DFT (r2SCAN) gives the point defect Pt$_{\mathrm{i}}$ in Mg1 Pt5 in Cmmm, orthorhombic a V(host + one Pt atom) − V(host) of 27.4 Å3 and a Pt-induced change in net cell magnetic moment (one atom added) of 0.00 μ_B.